Al_6 on θ-TaN(0001) terminated by 1 ML NH at the next N sites, without surface reaction by r²SCAN+rVV10 (remark: this method missed its lab check; rests on an intact structure that is metastable against reacting with the surface; the program warned about an electronic state; the slab's magnetism may be an artefact; the flat form may be barely stable, or a saddle; an idealized termination) → heaped or upright minus flat-lying energy difference -3.66 eV
clean wurtzite ZnO(10-10), band of the antisymmetric Zn-O stretch of O bonded to Mo and three Zn (the lower in wavenumber of 2 such; one mode per cell) at the reacting site after the step MoO2Cl2 → MoO2Cl* + Cl*, in-plane cell area of 1.3 nm² by DFT-PBEsol (remark: such values missed their lab check in r2SCAN+rVV10; the product may have lower forms; less sure, as it couples to atoms that were held) → harmonic vibrational frequency 420 cm-1
Ni$_3$Si (#221), AuCu₃-type structure, shear strain on (111) in [11-2], with all other stresses allowed to relax by DFT (r2SCAN) (remark: past the first instability in r2SCAN) → strain energy at 7% shear strain 14.6 meV atom⁻¹, strain energy at 10.5% shear strain 30.3 meV atom⁻¹, strain energy at 14% shear strain 49.1 meV atom⁻¹, strain energy at 14.9% shear strain 54.2 meV atom⁻¹, strain energy at 15.8% shear strain 59.3 meV atom⁻¹, strain energy at 17.5% shear strain 69.3 meV atom⁻¹
near-interface H_i at the GaAs(110)/HfO$_2$ interface, 6.2 Å into the GaAs from interface 2, the lower (110) face of GaAs against HfO2, bonded to 1 As + 1 Ga at charge +1, bonded to 1 Ga at charge -1 by HISS (remark: one site in one model; a metastable level in HSE06; its depth differs with its charge; the same calculation in HSE06 missed its lab check) → trap energy E$_T$ − E$_V$ for the +1/0 transition, with respect to the GaAs valence band 1.48 eV
bare In0.5Ga0.5As(110), surface As atom (bonded to Ga and 2 In, and to Si of the adsorbate; 0.4 Å below the adsorbate-free surface's top heavy atom) beside reacted SiH2I2 (split into H2ISi (on As) and I (on In)), coverage 0.69 per nm² by HSE06 ΔSCF on r²SCAN+rVV10 geometries (remark: its lab check passed, but had no case like this; the alloy is an ordered stand-in; other products may be lower) → As 3d5/2 core-level shift with respect to the substrate line 0.55 eV
NbAl$_3$ (#139), D0₂₂, (010)[100] shear, other stress components relaxed by RPBE (remark: not checked against measurements) → engineering shear strain γ$_m$ corresponding to the stress maximum 25.8 %
In-Zn-O in the amorphous phase (In:Zn at. ratio 2:1), In atom (bonded to 6 O; 3.69 Å from the defect) at an O vacancy with one H 3.1 Å away (charge -1; as H on metal; the missing O was bonded to 3 In; the metals nearest to the vacant site are In at 1.5 Å, In at 2.1 Å, In at 2.4 Å, Zn at 2.4 Å and In at 3.6 Å) by DFT (r2SCAN) (remark: such values missed their lab check, which had only other elements; a learned potential made the glass; it may ionize in a larger cell; metals trap two of the electrons, and in HSE06 such forms are almost never as stable as charge +1; includes a lasting rearrangement of the glass) → ¹¹⁵In NMR quadrupolar coupling parameter C_Q 198 MHz, asymmetry parameter η of the electric field gradient tensor 0.60
CHCHCHCH adsorbed on Hf/N-terminated HfN(100) by rev-vdW-DF2 (remark: this method missed its lab check) → formation energy referenced to gas-phase CH$_4$ and H$_2$ 4.14 eV